First-principles data

- Ge₃S₂Se (space group Cmc2₁): DFT (r2SCAN) E_f -0.23 eV atom⁻¹
- SrLaNi3As3O (space group P4/nmm): DFT (r2SCAN) computed energy gap 0.00 eV
- Ba₂CdMg₃ (space group R3̄m): phonons alone in r2SCAN, at 300 K mean free path of conduction electrons at room temperature with the r2SCAN meta-GGA 2.2 nm
- SSeSn₂ (space group Pmn2₁): HSE06+D3 computed energy gap 0.82 eV
- vacancy-ordered double perovskite rubidium hexabromoplatinate (space group Fm3̄m): r2SCAN with spin-orbit coupling r²SCAN spin-splitting energy ΔE at the CBM 0.000 meV, spin splitting at the top of the valence band with the r2SCAN meta-GGA 0.000 meV, ΔSO (r2SCAN+SOC) 0.284 eV, r2SCAN k-linear spin-splitting coefficient at the CBM 0.00 eV Å, r2SCAN k-linear spin-splitting coefficient at the VBM 0.00 eV Å
- chalcopyrite zinc silicon arsenide: DFT (r2SCAN) average volume per atom 21.4 Å³/atom
- B₆RhRu₂Tc (space group P6̄m2): two-component LDA perfect-crystal positron annihilation lifetime 105 ps
- AuNiZn (space group P4mm): DFT (r2SCAN) computed energy gap 0.00 eV
- Na₂OSb₂Ti₂ (space group I4/mmm): DFT (r2SCAN) volumetric mass density 4.65 g cm⁻³, decomposition energy (negative if stable) -48 meV/atom, energy of cohesion 4.03 eV atom⁻¹, Fermi-level density of states 0.05 per eV per atom
- half-Heusler CdCuSb: isotropic Eliashberg theory in PBEsol superconducting transition temperature from isotropic Eliashberg theory 0.0 K
- F₅KLuNa (space group C2/m): r2SCAN+rVV10 (remark: without LO-TO splitting) top zone-centre optical mode 489 cm-1
- AgAuSc (space group I4mm): DFT (PBEsol) E_f -0.63 eV atom⁻¹
- BMg (space group P6₃/mmc): r2SCAN+rVV10 volumetric mass density 2.32 g cm⁻³, decomposition energy (negative if stable) 14 meV/atom, energy of cohesion 4.18 eV atom⁻¹, Fermi-level density of states 0.23 per eV per atom
- Tl3(SeO3)F (space group R3m): r2SCAN+rVV10 computed energy gap 2.51 eV
- AuLiS (space group Cmcm): r2SCAN, of the electrons alone refractive index (RI) 2.399
- Cs₂F₅OV (space group Cm): hybrid DFT (HSE06) computed direct band gap 4.90 eV